First-principles data

compound & symmetry & case & functional & calculated widest DOS gap near the Fermi level E_F [eV] & calculated E_gap (HOMO-LUMO) [eV] \\
\hline
GeTi3O8 & P2/m & H substituting for O (site 1 of 4), 6.25% H & HSE03 & 2.215 & 0.000 \\